Simulation summary

a-InGaO (In:Ga = 2:1), O atom (bonded to 2 In and 2 Ga; 3.51 Å from the defect) at an O vacancy (charge +2; the missing O was bonded to 4 In; nearest metals In at 2.2 Å, In at 2.4 Å, In at 2.6 Å, In at 2.7 Å and In at 3.5 Å); r2SCAN (remark: not checked against measurements; a learned potential made the glass; without the cell's charged background, about 0.2 eV higher per unit of positive charge; with the core hole its sign may differ); initial-state O 1s binding-energy shift (relative to its element's mean in the defect-free film) 0.40 eV; initial-state O 1s binding-energy shift (relative to the same atom without the defect) 0.01 eV
amorphous InGaZnO4 quenched at 270 K/ps, O atom (neighbours Ga at 1.91 Å (which has 5 O), Ga at 1.91 Å (5 O), In at 2.20 Å (5 O); 3.59 Å from the defect) at an O vacancy with one H 3.6 Å away (charge -1; as H on metal; the missing O was bonded to 2 In and 1 Ga; the metals nearest to the vacant site are Zn at 1.5 Å, In at 1.9 Å, Zn at 2.1 Å, Zn at 2.6 Å and Ga at 3.0 Å); r2SCAN (remark: not checked against measurements; a learned potential made the glass; metals trap two of the electrons, and in HSE06 such forms are almost never as stable as charge +1; includes a lasting rearrangement of the glass; without the cell's charged background, about 0.2 eV higher per unit of positive charge; with the core hole its sign may differ); initial-state O 1s binding-energy shift (relative to its element's mean in the defect-free film) -0.28 eV; initial-state O 1s binding-energy shift (relative to the same atom without the defect) -0.56 eV